formula, symmetry, system, method, result
GaZn₂AuBa, "I4mm, No. 107", -, optB88-vdW, mean density of states in a window of roughly ±0.4 eV centred on EF 0.492 states/eV per atom
In₃La₅O, "Fmmm, No. 69", -, r²SCAN, a 12.17 angstrom; lattice constant b 12.17 angstrom; lattice parameter c 15.01 angstrom
HfPt5Pb2, I4/mmm, -, HSE06, E_form -0.4 eV/atom
GaNaAs (001) surface, "C2/m, No. 12", 7.1-Å-thick slab, HSE06, theoretical minimum direct band gap 1.385 eV